Computed values

amorphous HfO2 on amorphous In3GaZn2O8, O atom (bonded to 3 In at 2.05 to 2.25 Å and 1 Hf at 2.26 Å; 0.7 Å into the amorphous In3GaZn2O8 from the interface) in a stack by r2SCAN ΔSCF on HSE06 geometries (remark: atoms' shifts narrowly missed their lab check; one small model of the interface) -> core-level shift (CLS) of O 1s from its mean binding energy at interior sites of the amorphous In3GaZn2O8 0.06 eV
decomposition of adsorbed SiF(CH3)2 to adsorbed SiFCH3 and adsorbed CH3 on the W(110) surface by optB88-vdW//rev-vdW-DF2 (remark: the same calculation in rev-vdW-DF2 missed its lab check) -> forward barrier E_a,fwd, referenced to the adsorbed reactant 0.59 eV
amorphous SiO2 with 4.1 OH per nm², tetrakis(dimethylamido)hafnium adsorbed on a full inhibitor layer of pivalic acid (bound by tBuCOOH + OH* → C5H9O2* + H2O; 2.8 per nm²), 1.45 nm² cell, gas at 10 Pa by transition-state theory on r2SCAN+rVV10 (remark: not checked against measurements; one patch of a glass that a learned potential made; the slab has a lower form; with estimated vibrations) -> log10 of the equilibrium fractional coverage by the intact molecule at 250 °C, ignoring reactions -9.1
low-density a-InGaZnO4 model with ρ = 5.53 g·cm⁻³, In atom (with a share of the trapped electrons; neighbours O at 2.08, 2.09 and 2.13 Å; nearest metal In at 2.81 Å; 4.34 Å from the defect) at interstitial H (charge -1; as a hydroxyl; nearest metals Zn at 2.3 Å, In at 2.5 Å, In at 2.6 Å, In at 3.0 Å and Ga at 3.5 Å) by HSE06 on r2SCAN geometries (remark: such values missed their lab check, which had only other elements; a learned potential made the glass; metals trap two of the electrons, and in HSE06 such forms are almost never as stable as charge +1; includes a lasting rearrangement of the glass) -> quadrupole coupling constant C_Q of ¹¹⁵In -233 MHz, quadrupole asymmetry parameter η 0.39
Ru in P63/mmc, (0001) cleavage with Al replacing Ru atoms at the fracture plane, 3.95 Al per nm² or 1 per 4 primitive cells of the plane, neutral cell, cut between atomic planes 2.13 Å apart, with Al in the crystal before cleaving by r²SCAN -> Al Bader charge 2.05 e, closest Al-Ru contact 2.67 angstrom, elongation along the sheet normal -0.02 angstrom
clean Cu(111) single-crystal surface, ordered monolayer of the carboxylic acid C7H5F9O2 (R-COOH → RCOO* + ½ H2, R = 1H,1H,2H,2H-perfluorohexyl), 2.6 molecules per nm², 1 per cell by r2SCAN+rVV10 on rev-vdW-DF2 geometries (remark: this kind of calculation missed its lab check; such changes were mostly too negative) -> work function shift ΔΦ on coating -0.28 eV
Zn on Sn's site in free-standing monolayer 1T-SnSe2 by HSE (remark: one charge is never the lowest in HSE06 (negative U); a charge is only barely stable; such values missed their lab check) -> (-/2-) thermodynamic transition level above the valence band edge 1.36 eV, (-/2-) thermodynamic transition level below the conduction band edge 0.16 eV, (-1/-2) transition level referenced to vacuum -5.21 eV
a Si dangling bond (backed by three Si) near the interface of HfO2 on Si(001), 0.7 Å into the Si from interface 2, the lower (001) face of Si against HfO2, total charge 0, reaction: Si• + HCl → Si-Cl + H by RPBE (remark: one path at one site in one model; the released atom ends up bonded, not free; the products have a lower arrangement; not checked against measurements) -> formation energy of the final state from the neutral dangling bond and gas-phase HCl -0.05 eV